Simulation summary

formula & case & method & remark & IR intensity gain per cell, expressed as a single line of equal peak height [km/mol] \\
\hline
silicon (100)-(2×1) surface with one NH$_{2}$ group and one hydrogen atom per dimer and the groups lined up on one side of the row & gain peak (mostly the antisymmetric N-H stretch of NH2 bonded to Si) in the infrared difference spectrum (after less before, reacting groups only, field normal to the surface, 20 cm-1 line width) of the step N-H* + SiMe3(NMe2) → N-SiMe3* + HNMe2, 1.2 nm² cell & r2SCAN+rVV10 & not checked against measurements; this method's intensities are noisy on Si and Ge, and weak ones by twofold or more; the product may have lower forms & 2.3 \\
(101) facet of SiO$_{2}$ (α-cristobalite) terminated by NH$_{2}$ at an areal density of 4.9 nm⁻² & gain peak (mostly the bend of NH bonded to two Si) in the infrared difference spectrum (after less before, reacting groups only, field normal to the surface, 20 cm-1 line width) of the step N-H* + SiMe3(NMe2) → N-SiMe3* + HNMe2, 1.6 nm² cell & r2SCAN+rVV10 & not checked against measurements; one of several forms of this termination; the product may have lower forms & 110 \\
OH-terminated α-Al$_{2}$O$_{3}$(0001) with 15.3 bridging OH nm⁻² & gain peak (mostly the bend of OH bonded to two Al and Hf) in the infrared difference spectrum (after less before, reacting groups only, field normal to the surface, 20 cm-1 line width) of the step O-HfCl3* + H2O → O-HfCl2(OH)* + HCl (earlier: HfCl4 binds at O-H and loses Cl as HCl), 1.4 nm² cell & r2SCAN+rVV10 & not checked against measurements; the product may have lower forms & 52 \\
β-Si$_{3}$N$_{4}$(0001) (NH$_{2}$: 6.0 nm⁻², NH: 6.0 nm⁻²) & gain peak (mostly the N-H stretch of hydrogen-bonded NH bonded to two Si; the lower in wavenumber of 2 such) in the infrared difference spectrum (after less before, reacting groups only, field normal to the surface, 20 cm-1 line width) of the step N-H* + SiMe3Cl → N-SiMe2Cl* + CH4, 1.5 nm² cell & r2SCAN+rVV10 & not checked against measurements; the product may have lower forms & 89 \\
hydroxylated m-HfO$_{2}$(001) surface at a bridging OH coverage of 7.6 nm⁻² & gain peak (mostly the O-H stretch of hydrogen-bonded OH bonded to two Hf; the lower in wavenumber of 2 such) in the infrared difference spectrum (after less before, reacting groups only, field normal to the surface, 20 cm-1 line width) of the step O-H* + HfCl4 → O-HfCl3* + HCl, 1.1 nm² cell & r2SCAN+rVV10 & not checked against measurements; the product may have lower forms & 2.4 \\
AlN(10$\bar{1}$0) slab with a single H adsorbed on every top-layer N and a single NH$_{2}$ on every top-layer Al & gain peak (mostly the N-H stretch of weakly hydrogen-bonded NH bonded to three Al) in the infrared difference spectrum (after less before, reacting groups only, field normal to the surface, 20 cm-1 line width) of the step N-H* + HfCl4 → N-HfCl3* + HCl, 0.9 nm² cell & r2SCAN+rVV10 & not checked against measurements; noisy force constants; the product may have lower forms & 32 \\